Simulation summary

Crystal & Space group & System & Method & Remark & Result \\
\hline
Fe8Rh3Pd2Ni3 & No. 38 & - & DFT (PBEsol) & - & atomic volume 12.1 Å³/atom \\
Sr2ZrPbO6 & No. 146 & - & G0W0+BSE & - & index of refraction n at a wavelength of 589 nm accounting for electron-hole attraction 2.258 \\
Al5P4Sb & No. 160 & - & r²SCAN+D3(BJ) & doubtful: it includes the strain energy of another functional's geometry & formation enthalpy -0.56 eV per atom \\
Zn2MnWO6 & No. 14 & - & AK13 & - & net magnetic moment μ 0.50 μB per atom \\
Ta8Nb2Pd & No. 12 & +0.8% [010] uniaxial strain & SevenNet-0 (machine-learned potential) & - & energy difference ΔE with respect to the unstrained lattice 0.226 meV/atom; stress along the uniaxial loading direction (positive for tension) 0.490 GPa \\
Ba2C2I & No. 15 & - & r2SCAN meta-GGA & - & formation enthalpy -0.87 eV per atom \\
MgCd2SSe2 & No. 36 & - & AM05 & - & effective mass of electrons 0.15 mₑ \\
Ca3ZrTiRuO9 & No. 38 & - & PBEsol+DMFT & - & largest long-lived d-shell local moment in the paramagnetic state 1.443 μB; largest instantaneous d-shell moment m_inst 1.941 μB; mass enhancement m*/m 3.460 \\